AuHf2 [I4/mmm] was studied in LDA, where its density of states within about 0.2 eV of the Fermi energy equals 0.379 states/eV per atom and its ⟨vF⟩ equals 4.789 10⁵ m/s.